Within DFT-r2SCAN, ScP5 (P21/m) is found to have an energy separation between the highest and second-highest valence bands at the VBM k-point of 0.02 eV. Within DFT-r2SCAN, HgGa2Te2 (R-3m) is found to have an energy separation between the highest and second-highest valence bands at the VBM k-point of 1.18 eV.